DFT results

Na2ZnH4 in Fddd by HSE06 → theoretical band gap 4.81 eV
Tl2CuFeO5 in P-6m2 by r2SCAN → theoretical band gap 0.00 eV
KF in Fm-3m by HSE06 → theoretical band gap 8.39 eV [lab value: band gap = 10.7 eV (rocksalt)]
Na2CoO3 in Cmc21 by r2SCAN → theoretical band gap 1.16 eV